Calculated properties

At the DFT (r2SCAN) level, CaAg4Si2 (Cmmm) shows a shear modulus μ of 34.8 GPa, an E-modulus of 92.2 GPa, a negative ratio of transverse to axial strain of 0.32, a calculated density of 6.75 g/cm3, a bulk modulus (K) of 86.8 GPa and an A^U of 0.70.